At the PBEsol on HSE06 geometries level, Be on B's site next to Be on B's site in h-BN (P63/mmc) (at the measured lattice, charge 0, spin 1, about C1 symmetry) shows an integrated spin density summed over all B sites of 0.05 electrons, an integrated spin density summed over all Be sites of 0.04 electrons and an integrated spin density summed over all N sites of 1.92 electrons.